Task: estimate the DFT (r2SCAN) result for Ba3Sr6Ag (P21/m, monoclinic).
Answer: magnetic moment 0.00 μB per atom

Q: What does DFT (r2SCAN) give for V2AuAl (I4/mmm, tetragonal)?
A: The magnetic moment is 0.00 μB per atom.

Q: What does r2SCAN+rVV10 give for Au2RuCl6 (C2/c, monoclinic)?
A: The magnetic moment is 0.21 μB per atom.

Q: What does r2SCAN+rVV10 give for C18H14CuN8 (P-1, triclinic)?
A: The magnetic moment is 0.02 μB per atom.